Computed values

cubic CoPt7 [#225] | MEAM (force field) | ΔE_mix vs. Fm-3m Co and Fm-3m Pt: -71.04 meV per atom | polycrystalline Poisson's ratio ν (Hill average): 0.380 | polycrystalline P-wave velocity: 4.244 km/s | transverse sound velocity v_t of the polycrystalline aggregate: 1.865 km/s | Debye temperature derived from elastic moduli: 255.8 K
fct CoPt | SCAN (remark: doubtful: it includes the strain energy of another functional's geometry) | ΔE_mix vs. Fm-3m Co and Fm-3m Pt: -218.1 meV per atom